{"formula": "V₂Hf₂CN₂", "sg": "Imm2", "xc": "DFT-r2SCAN", "electron-phonon coupling constant λ": 0.695, "electrons' mean free path at 300 K [nm]": 1.804}
{"formula": "CmCo₂", "sg": "Fd3̄m", "xc": "DFT (LDA)", "remark": "not the ground state", "net magnetic moment [μB per atom]": 2.16}
{"formula": "CaAl2Si2O8", "sg": "P-3", "measured": "CaAl2Si2O8 (anorthite, P-1): bulk modulus = 84.2 GPa (298 K, adiabatic, Voigt-Reuss-Hill average)", "xc": "rigid-ion Morse (force field)", "bulk modulus [GPa]": 112}
{"formula": "AlGa₂YN₄", "sg": "Pmm2", "xc": "DD-PBE0", "calculated band gap [eV]": 2.88}
{"formula": "Ga₂CuAg", "sg": "I4̄m2", "xc": "PET-OMat-S (machine-learned potential)", "remark": "without LO-TO splitting", "highest zone-center phonon frequency [cm⁻¹]": 170}
{"formula": "AlYO₂S", "sg": "P4mm", "xc": "PET-OMAD-S (machine-learned potential)", "lowest optical phonon at the zone centre (negative if imaginary) [cm⁻¹]": 188.5, "mean lattice thermal conductivity at 300 K [W/(m K)]": 22.52, "lattice thermal conductivity across the c axis at 300 K [W/(m K)]": 25.59, "lattice thermal conductivity along the c axis at 300 K [W/(m K)]": 16.40, "mean lattice thermal conductivity at 300 K with a single isotope of each element [W/(m K)]": 22.62}
{"formula": "GaInBAs₃", "sg": "Cm", "xc": "RPA@r²SCAN", "formation energy [eV per atom]": -0.15}
{"formula": "TiCoPtGa", "sg": "I-4m2", "case": "at 4 GPa", "xc": "TM", "volume [Å³ per atom]": 13.2}
{"formula": "ScNb2Si", "sg": "P4/mmm", "xc": "DFT-PBEsol", "remark": "doubtful", "mean Fermi velocity [10⁵ m/s]": 2.997}
{"formula": "InRh₂Fe", "sg": "P4/mmm", "case": "uniaxial [100] strain of -4.5%, laterally clamped", "xc": "DFT-PBEsol", "net magnetic moment [μB per atom]": 1.05}
{"formula": "Cs2KMoBrF5", "sg": "I4mm", "case": "-3% biaxial strain in the (001) plane", "xc": "DFT (LDA)", "largest spin moment on one atom [μB]": 2.514}
{"formula": "Rb3AlH6", "sg": "Fm-3m", "xc": "PET-OMat-S (machine-learned potential)", "lowest optical phonon at the zone centre (negative if imaginary) [cm⁻¹]": 60.77}
{"formula": "c-BAs", "case": "-2% axial strain in the [001] direction", "measured": "unstrained BAs (zincblende, F-43m): band gap = 1.82 eV", "xc": "GW (G0W0 from PBEsol)", "calculated band gap [eV]": 1.43}
{"formula": "Cd₂Ag₂Sr₃P₄", "sg": "P3̄m1", "xc": "AM05", "formation energy [eV per atom]": -0.73}
{"formula": "PdNi2Al", "sg": "P4/mmm", "case": "at 2.5 GPa", "xc": "DFT (LDA)", "density of states within about 0.2 eV of the Fermi level [states/eV per atom]": 1.105, "mean Fermi velocity [10⁵ m/s]": 2.348, "spin polarisation near the Fermi level [%]": -10.20, "largest spin moment on one atom [μB]": 0.110}
{"formula": "TaV2SiC4", "sg": "P3m1", "xc": "DFT-r2SCAN", "formation energy [eV per atom]": -0.06}
{"formula": "NaK₃Cs₂H₄Cl₂", "sg": "C2", "xc": "DFT-PBEsol", "bulk modulus [GPa]": 13}
{"formula": "TiZrHfTeS₅", "sg": "P1", "xc": "HSE06+D3(BJ)", "hole mass (harmonic mean over directions) [m_e]": 0.385, "energy of mixing from HfZrTiS6 and HfZrTiTe6 in the R3 structure [meV/atom]": 16.23}
{"formula": "ZrHfGe₂O₈", "sg": "I4̄", "xc": "DFT-PBEsol", "long-wavelength refractive index (mean over directions)": 2.205, "birefringence (extraordinary less ordinary index)": -0.065}
{"formula": "Ga₃InP₂Sb₂", "sg": "Amm2", "xc": "SevenNet-0 (machine-learned potential)", "volume [Å³ per atom]": 26.5}
{"formula": "BeCaBaSb₂", "sg": "Cmc2₁", "case": "1.5 GPa", "xc": "DFT-HSE06", "calculated smallest direct gap [eV]": 0.752}
{"formula": "PtGdInGe₂", "sg": "I4̄m2", "xc": "DFT-r2SCAN", "remark": "without LO-TO splitting", "highest zone-center phonon frequency [cm⁻¹]": 231}
{"formula": "AlCoIrTa", "sg": "R3m", "xc": "N12", "largest spin moment on one atom [μB]": 1.220}
{"formula": "Al₂Cu₃ScO₆", "sg": "P3̄m1", "xc": "DFT-PBEsol", "lowest optical phonon at the zone centre (negative if imaginary) [cm⁻¹]": 46.70, "mean electronic relative permittivity": 5.922, "long-wavelength refractive index (mean over directions)": 2.433, "birefringence (extraordinary less ordinary index)": -0.290}